DFT results

With r2SCAN+rVV10//rev-vdW-DF2, we obtain for the reaction SiIN(C(CH3)(NCH(CH3)2))(CH(CH3)2)* → SiN(C(CH3)(NCH(CH3)2))(CH(CH3)2)* + I* on Ni/Si-terminated NiSi(010) (axes b < a < c) (remark: not checked against measurements; the surface itself rearranges) a reaction energy (each species adsorbed separately) of -0.75 eV. With r2SCAN+rVV10//rev-vdW-DF2, we obtain for the reaction Si2H6* → SiH3SiH2* + H* on Si-terminated Mo3Si(110) precovered with 3.7 PF3 per nm² (1.35 nm² cell) (remark: not checked against measurements; the layer rearranges into a higher form than its reference, and a lower one may exist) a reaction energy (each species adsorbed separately) of -0.63 eV. Calculations on the reaction PH2* → PH* + H* (decomposition of an adsorbed fragment; the group's H moves to a surface Ge atom that is two bonds from its site, and its P atom bonds to a surface Ge atom that is two bonds from its site) at the two atoms of one dimer (Ge-PH2 and Ge-H) on otherwise clean Ge(001)-2×1, strained by +1.5% in its plane (2.64 nm² cell) with rev-vdW-DF2//r2SCAN+rVV10 (remark: not checked against measurements; a state with two lone dangling bonds may have a lower, spin-polarized form) yield a reaction energy of 0.67 eV. With RPBE//rev-vdW-DF2, we obtain for the reaction N2H4* → 2 NH2* on Rh(211) precovered with 1.7 hfac per nm² (1.78 nm² cell, hfac: hexafluoroacetylacetonate) (remark: not checked against measurements; the layer rearranges into a higher form than its reference, and a lower one may exist; the layer has a lower arrangement that the search missed; the search may have missed a lower arrangement of the layer) a reaction energy (each species adsorbed separately) of -2.23 eV. Calculations on CH3NCH2CH(CH3)O(ads) → CH3CHCH2NCH3(ads) + O(ads) on Al/Cu-terminated θ-CuAl2(101) with rev-vdW-DF2 (remark: not checked against measurements; the surface itself rearranges) yield a reaction energy (each species adsorbed separately) of -0.72 eV. With r2SCAN+rVV10//rev-vdW-DF2, we obtain for the bond-breaking step CH3CH2OH* → CH3CH2O* + hydrogen adatom on molybdenum (110) with a preadsorbed N(CH3)2 density of 4.5 nm⁻² (periodic surface cell of 1.12 square nanometres) (remark: not checked against measurements; the layer rearranges into a higher form than its reference, and a lower one may exist) a reaction energy (each species adsorbed separately) of -1.84 eV. With r2SCAN+rVV10//rev-vdW-DF2, we obtain for the formation of iPr-amd* and SiH3* from SiH3N(C(CH3)(NCH(CH3)2))(CH(CH3)2)* on the (111) surface of copper (iPr-amd: N,N'-diisopropylacetamidinate) (remark: not checked against measurements; a lower, chelated state may have been missed) a reaction energy (each species adsorbed separately) of -0.11 eV. With rev-vdW-DF2, we obtain for the reaction Al(iPr-amd)(CH3)* → Al(iPr-amd)* + CH3* on Al-terminated Ni2Al3(10-11) (iPr-amd: N,N'-diisopropylacetamidinate) (remark: this method puts whole depositions too far uphill) a reaction energy (each species adsorbed separately) of 0.35 eV.